First-principles data

Crystal & Symmetry & System & Theory & Remark & Result \\
\hline
N$_{2}$RuW & P3m1 & - & MS-PBEl & - & density of states N(E) averaged over approximately E$_{F}$ ± 0.2 eV 0.573 states/eV per atom; mean Fermi velocity ⟨v$_{F}$⟩ 3.721 10⁵ m/s; unscreened plasma energy averaged over polarisation directions 4.706 eV; unscreened plasma energy in the basal plane 4.530 eV; free-carrier plasma energy in the c direction 5.040 eV; directionally averaged resistivity–mean free path product 9.809 10⁻¹⁶ Ω m² \\
Ti4CN3 & I4/mmm & on the lattice of Zr4CN3 & r²SCAN & - & average nearest-neighbor distance 2.257 Å; Ti-site bond length averaged over the 6 nearest neighbours 2.311 Å \\
BiO$_{3}$Y & R3c & - & r²SCAN & - & static relative permittivity 24 \\
C38-type manganese aluminum germanide & - & pressure: 15 GPa & HSE & doubtful; without LO-TO splitting & maximum zone-center phonon frequency (no LO-TO splitting) 389 cm-1 \\
AgNi$_{3}$ & Pm$\bar{3}$m & - & TPSS & - & E$_{form}$ 0.2 eV atom⁻¹ \\
Al$_{2}$O$_{9}$Sr$_{3}$Ti & P$\bar{3}$m1 & -0.5% biaxial strain parallel to (0001) & MACE-MPA-0 (machine-learned potential) & - & volume 12 Å³ per atom \\
Al$_{4}$As$_{3}$GaN$_{2}$ & R3m & - & AM05 & - & volume 17 Å³ per atom \\
BeHgMg$_{2}$Te$_{6}$Zn$_{2}$ & C2 & - & HSE & - & E$_{form}$ -0.7 eV atom⁻¹ \\
LaSbS2F2 & Pmn21 & - & r2SCAN+rVV10 & - & m$_{e}$* 0.60 mₑ \\
LiAgZn2 & Fm-3m & - & WC & - & volume 15 Å³ per atom \\
Yb$_{2}$O$_{2}$Se (ytterbium oxide selenide) & P$\bar{3}$m1 & - & GAM & 4f levels left out & calculated smallest direct gap 2.215 eV \\
Al$_{2}$Ga$_{2}$In$_{3}$P$_{7}$ & I$\bar{4}$m2 & - & vdW-DF3-opt1 & - & calculated smallest direct gap 1.143 eV \\
AgHfZr & P4/nmm & - & GGA-PBEsol & - & basal-plane resistivity scaling figure of merit (ρ$_{0λ}$) 9.835 10⁻¹⁶ Ω m²; ρλ product along [001] 21.16 10⁻¹⁶ Ω m²; Poisson's ratio ν$_{H}$ in the Hill approximation 0.323; isotropic aggregate V$_{P}$ 4.018 km s⁻¹; shear sound speed (polycrystalline) 2.055 km s⁻¹; elastic-constant Debye temperature T$_{D}$ 252.2 K \\
ordered K$_{2}$Se$_{0.5}$Te$_{0.5}$ & P4/mmm & - & r²SCAN & - & E$_{form}$ -1.3 eV atom⁻¹ \\
Te2AsPI2 & Pm & - & SCAN+rVV10 & - & enthalpy of mixing ΔH$_{mix}$ from the P3m1 end members TeAsI and TePI -5.045 meV atom⁻¹ \\
NaIr2 & Fd-3m & on the lattice of NaPt2 & HISS & - & calculated band gap 0.0 eV \\
TaIrSi & F-43m & - & r²SCAN & - & harmonic mean of the directional hole effective masses 0.675 mₑ; arithmetic mean of the Voigt and Reuss shear moduli 94.80 GPa; Young's modulus (Voigt–Reuss–Hill average) 250.0 GPa; C11 322.7 GPa; C12 183.3 GPa \\
InTa$_{3}$ & Pm$\bar{3}$n & - & SCAN+rVV10 & - & E$_{form}$ 0.1 eV atom⁻¹ \\
B$_{6}$MoZr$_{2}$ & P6/mmm & - & SevenNet-0 (machine-learned potential) & - & E$_{form}$ -0.8 eV atom⁻¹ \\
Ga$_{3}$N$_{4}$Y & R3m & - & PET-OMat-S (machine-learned potential) & - & softest optical mode frequency at q = 0 (negative if unstable) 61.33 cm-1 \\
MgZnO2 & P4/nmm & +1.5% uniaxial strain along [100] & PET-OMAD-S (machine-learned potential) & - & orientation-averaged phonon thermal conductivity at 300 K 8.741 W/(m·K); phonon thermal conductivity κ$_{ph}$ in the plane normal to c at 300 K 8.949 W/(m·K); c-axis lattice thermal conductivity at 300 K 8.325 W/(m·K); average lattice thermal conductivity of the isotopically pure crystal at 300 K 8.866 W/(m·K) \\
Cs$_{2}$H$_{2}$STe & Pm & - & GGA-PBEsol & - & frequency of the highest optical mode at Γ in the computed cell 2569 cm-1 \\
MoO$_{6}$SiSn$_{2}$ & R3 & - & PBEsol+SOC & - & density of states N(E) averaged over approximately E$_{F}$ ± 0.2 eV 0.452 states/eV per atom; highest spin moment of any atom 1.579 μ_B; largest magnitude of the atomic orbital moment μ$_{L}$ 0.089 μ_B \\
calcium metagermanate perovskite & Pnma & - & evGW0@PBEsol & - & calculated band gap 4.4 eV \\